{"formula": "amorphous HfO2 with 6.7 OH per nm²", "case": "reaction C7H8N* + H* → toluidine at a full inhibitor layer of p-toluidine (bound by toluidine + OH* → C7H8N* + H2O; 4.2 per nm²), 1.19 nm² cell", "xc": "transition-state theory on r²SCAN+rVV10", "remark": "this method missed its lab check on layers' densities and losses; one patch of a glass that a learned potential made", "forward Arrhenius activation energy at 250 °C [eV]": 0.56, "logarithmic forward prefactor log10(ν_f/s⁻¹) at 250 °C": 13.0, "log10(k_f/s⁻¹) at 250 °C": 7.6, "lg(k_rev/s⁻¹), T = 250 °C": 11.1, "E_a,des of the gaseous product at 250 °C (Arrhenius) [eV]": 1.10, "log10(ν_des / s⁻¹) of the gaseous product at 250 °C": 19.0}
{"formula": "bare W(110)", "case": "reaction C6H13F3NSi* → C3H4F3* + C3H9NSi* at a full inhibitor layer of (dimethylamino)dimethyl(3,3,3-trifluoropropyl)silane (bound by SiMe2(C2H4CF3)(NMe2) → SiC6H13NF3* + CH3*; 1.3 per nm²), 1.48 nm² cell", "xc": "transition-state theory on rev-vdW-DF2//r²SCAN+rVV10", "remark": "r2SCAN+rVV10 missed its lab check on layers' densities and losses; with estimated vibrations", "forward Arrhenius activation energy at 250 °C [eV]": 0.67, "log10(k_f/s⁻¹) at 250 °C": 6.8, "log10 of the forward rate per site in s⁻¹ at 250 °C, ignoring the reverse reaction": 6.8}
{"formula": "clean Mo(110) surface", "case": "reaction C3H9Si* → CH3* + C2H6Si* at a full inhibitor layer of chlorotrimethylsilane (bound by SiMe3Cl → SiC3H9* + Cl*; 2.0 per nm²), 1.54 nm² cell", "xc": "transition-state theory on rev-vdW-DF2//r²SCAN+rVV10", "remark": "r2SCAN+rVV10 missed its lab check on layers' densities and losses; with estimated vibrations", "forward Arrhenius activation energy at 250 °C [eV]": 0.39, "log10(k_f/s⁻¹) at 250 °C": 9.4, "log10 of the forward rate per site in s⁻¹ at 250 °C, ignoring the reverse reaction": 9.4}
{"formula": "OH-terminated amorphous Al₂O₃ (7.2 OH nm⁻²)", "case": "reaction C6H12BO3* + H* → C6H13BO3 at a full inhibitor layer of pinacolborane (bound by HBpin + H* → BC6H12O2* + H2; 2.7 per nm²), 1.11 nm² cell", "xc": "transition-state theory on optB88-vdW//r²SCAN+rVV10", "remark": "r2SCAN+rVV10 missed its lab check on layers' densities and losses; one patch of a glass that a learned potential made; the slab has a lower form", "forward Arrhenius activation energy at 250 °C [eV]": 0.55, "log10(k_f/s⁻¹) at 250 °C": 7.8, "lg(k_rev/s⁻¹), T = 250 °C": 12.0, "E_a,des of the gaseous product at 250 °C (Arrhenius) [eV]": 1.00, "log10 of the desorption rate constant of the gaseous product in s⁻¹ at 250 °C": 8.5}
{"formula": "clean Ru(0001) surface", "case": "reaction C2H5S* → C2H5* + S* at a full inhibitor layer of diethyl disulfide (bound by Et2S2 → 2 C2H5S*; 2.5 per nm²), 1.57 nm² cell", "xc": "transition-state theory on r²SCAN+rVV10", "remark": "this method missed its lab check on layers' densities and losses; with estimated vibrations", "forward Arrhenius activation energy at 250 °C [eV]": 0.55, "logarithmic forward prefactor log10(ν_f/s⁻¹) at 250 °C": 13.2, "log10(k_f/s⁻¹) at 250 °C": 7.9, "log10 of the forward rate per site in s⁻¹ at 250 °C, ignoring the reverse reaction": 7.9}
{"formula": "clean Cu(111) surface", "case": "reaction 2 PC8H18O3* → PC8H18O2* + PC8H17O3* + HO* at a full inhibitor layer of octylphosphonic acid (bound by OctPO3H2 → PC8H18O3* + ½ H2; 5.4 per nm²), 1.48 nm² cell", "xc": "transition-state theory on r²SCAN+rVV10", "remark": "this method missed its lab check on layers' densities and losses; a lower path may exist; other bonds change too; with estimated vibrations", "forward Arrhenius activation energy at 250 °C [eV]": 2.59, "logarithmic forward prefactor log10(ν_f/s⁻¹) at 250 °C": 13.4, "log10(k_f/s⁻¹) at 250 °C": -11.5, "log10 of the forward rate per site in s⁻¹ at 250 °C, ignoring the reverse reaction": -11.5}
{"formula": "clean TiN(100)", "case": "reaction C4H7O2* → C3H7* + CO2 at a full inhibitor layer of butanoic acid (bound by nPrCOOH → C4H7O2* + ½ H2; 5.6 per nm²), 1.78 nm² cell", "xc": "transition-state theory on rev-vdW-DF2//r²SCAN+rVV10", "remark": "r2SCAN+rVV10 missed its lab check on layers' densities and losses; a higher saddle may lie on the way; with estimated vibrations", "forward Arrhenius activation energy at 250 °C [eV]": 3.04, "log10(k_f/s⁻¹) at 250 °C": -16.0, "lg(k_rev/s⁻¹), T = 250 °C": 7.1}
{"formula": "clean Pt(111) surface", "case": "reaction C4H9S* → C4H9* + S* at a full inhibitor layer of butanethiol (bound by BuSH → C4H9S* + ½ H2; 5.4 per nm²), 1.67 nm² cell", "xc": "transition-state theory on r²SCAN+rVV10", "remark": "this method missed its lab check on layers' densities and losses; the reference surface relaxed to a lower form; with estimated vibrations", "forward Arrhenius activation energy at 250 °C [eV]": 0.72, "logarithmic forward prefactor log10(ν_f/s⁻¹) at 250 °C": 12.9, "log10(k_f/s⁻¹) at 250 °C": 6.0, "log10 of the forward rate per site in s⁻¹ at 250 °C, ignoring the reverse reaction": 6.0}
{"formula": "wz-CoO(0001) with 5.7 bridging OH nm⁻², as a model of the native oxide on cobalt", "case": "reaction C6H11O* + H* → C6H12O at a full inhibitor layer of 3-hexyne (bound by hexyne + H* → C6H11*; 2.8 per nm²), 1.40 nm² cell", "xc": "transition-state theory on optB88-vdW//r²SCAN+rVV10", "remark": "r2SCAN+rVV10 missed its lab check on layers' densities and losses; the saddle may be that of another motion; this method nearly closes the oxide's gap", "forward Arrhenius activation energy at 250 °C [eV]": 1.52, "log10(k_f/s⁻¹) at 250 °C": -1.0, "lg(k_rev/s⁻¹), T = 250 °C": 11.4}
{"formula": "ZnO(0001) (wurtzite, hydroxylated, bridging OH 5.6/nm²)", "case": "reaction C4H9S* → C4H8 + SH* at a full inhibitor layer of butanethiol (bound by BuSH + OH* → C4H9S* + H2O; 5.5 per nm²), 1.44 nm² cell", "xc": "transition-state theory on HSE06-D3(BJ)//r²SCAN+rVV10", "remark": "r2SCAN+rVV10 missed its lab check on layers' densities and losses; the polar slab has an unscreened field", "forward Arrhenius activation energy at 250 °C [eV]": 2.79, "log10(k_f/s⁻¹) at 250 °C": -12.8, "lg(k_rev/s⁻¹), T = 250 °C": -5.9}
{"formula": "clean Co(0001) surface", "case": "reaction C6H17N2Si* → CH2* + C5H15N2Si* at a full inhibitor layer of bis(dimethylamino)dimethylsilane (bound by SiMe2(NMe2)2 → SiC6H17N2* + ½ H2; 0.7 per nm²), 1.47 nm² cell", "xc": "transition-state theory on optB88-vdW//r²SCAN+rVV10", "remark": "r2SCAN+rVV10 missed its lab check on layers' densities and losses; with estimated vibrations", "forward Arrhenius activation energy at 250 °C [eV]": 0.21, "log10(k_f/s⁻¹) at 250 °C": 10.9, "log10 of the forward rate per site in s⁻¹ at 250 °C, ignoring the reverse reaction": 10.9}
{"formula": "bare C54-phase TiSi₂(001)", "case": "reaction C2H5O* → C2H4 + OH* at a full inhibitor layer of ethanol (bound by EtOH → C2H5O* + H*; 5.1 per nm²), 1.57 nm² cell", "xc": "transition-state theory on rev-vdW-DF2//r²SCAN+rVV10", "remark": "r2SCAN+rVV10 missed its lab check on layers' densities and losses; a lower path may exist; the slab has a lower form", "forward Arrhenius activation energy at 250 °C [eV]": 1.43, "log10(k_f/s⁻¹) at 250 °C": -0.9, "lg(k_rev/s⁻¹), T = 250 °C": 5.5}
{"formula": "clean NiAl(110)", "case": "reaction C4H9S* → C4H9* + S* at a full inhibitor layer of butanethiol (bound by BuSH → C4H9S* + ½ H2; 6.5 per nm²), 0.92 nm² cell", "xc": "transition-state theory on optB88-vdW//r²SCAN+rVV10", "remark": "r2SCAN+rVV10 missed its lab check on layers' densities and losses; with estimated vibrations", "forward Arrhenius activation energy at 250 °C [eV]": 0.92, "log10(k_f/s⁻¹) at 250 °C": 4.2, "log10 of the forward rate per site in s⁻¹ at 250 °C, ignoring the reverse reaction": 4.2}
{"formula": "amorphous WO3 with 4.1 OH per nm² (a model of tungsten's native oxide)", "case": "reaction C4H10O3P* + H* → BuPO3H2 at a full inhibitor layer of butylphosphonic acid (bound by BuPO3H2 + OH* → PC4H10O3* + H2O; 1.4 per nm²), 1.46 nm² cell", "xc": "transition-state theory on rev-vdW-DF2//r²SCAN+rVV10", "remark": "r2SCAN+rVV10 missed its lab check on layers' densities and losses; one patch of a glass that a learned potential made; the reference surface relaxed to a lower form", "forward Arrhenius activation energy at 250 °C [eV]": 0.07, "log10(k_f/s⁻¹) at 250 °C": 12.2, "E_a,des of the gaseous product at 250 °C (Arrhenius) [eV]": 2.20, "log10 of the desorption rate constant of the gaseous product in s⁻¹ at 250 °C": 0.0}